W (110), bare, reaction imidazole → N2C3H3* + H* (by N-H scission), 1.13 nm² surface unit cell / r2SCAN+rVV10 / dTS(N–H) of the bond cleaved in the reaction 1.37 Å / lower limit on the imaginary-mode wavenumber at the TS 1423 cm^-1 / ΔZPE‡ relative to the separated reactants -0.25 eV
α-cristobalite SiO2(101) with a single-silanol surface concentration of 4.9 × 10¹⁴ cm⁻², reaction O-SiH3* + NH2 → O-SiH2* + NH3 (hydrogen abstraction by a radical; following O-H* + SiH3(NiPr2) → O-SiH3* + HNiPr2; the grafted Si is bonded to one O of the surface), 1.63 nm² surface cell / r2SCAN+rVV10 / TS bond length of the new N-H bond 1.58 Å / TS bond length of the scissile Si-H bond 1.57 Å / imaginary wavenumber of the transition state (lower limit) 407 cm^-1
AlN(10-10) passivated with one NH2 group per top-layer Al and one H atom per top-layer N, reaction N-AlMe(OiPr)* + N → N-Al(OiPr)(CH2)* + NH (hydrogen abstraction by a radical; following N-H* + AlMe2(OiPr) → N-AlMe(OiPr)* + CH4; the grafted Al is bonded to one N and one NH2 of the surface), 0.93 nm² surface cell / r2SCAN+rVV10 / TS bond length of the new N-H bond 1.19 Å / TS bond length of the scissile C-H bond 1.47 Å / imaginary wavenumber of the transition state (lower limit) 1029 cm^-1
clean GaN(10-10) surface, etch step *NH2 + *NH → *N + NH3(g) (NH3 forming from NH2 and a neighbouring NH; once the site has reacted with 3 HCl), 0.99 nm² supercell / r2SCAN+rVV10 / N-H distance at the transition state (a bond that the reaction forms) 1.32 Å / scissile N–H bond length in the transition structure 1.43 Å / N-Ga distance at the transition state (a bond that the reaction breaks, shorter of two) 2.00 Å / N-Ga distance at the transition state (a bond that the reaction breaks, longer of two) 2.72 Å / lower bound for the imaginary wavenumber at the transition state 1573 cm^-1